First-principles data

cobalt monosilicide (CoSi) (No. 198), substitutional gallium impurity at the silicon site by DFT (r2SCAN) (remark: not checked against measurements) => E_f − E_f,min for Ga sites, Co-rich limit bounded by zero native defect formation energy 0.00 eV, E_f − E_f,min for Ga sites, Si-rich limit bounded by zero native defect formation energy 0.00 eV, formation energy relative to the most stable Ga site, at the midpoint of the chemical potential range 0.00 eV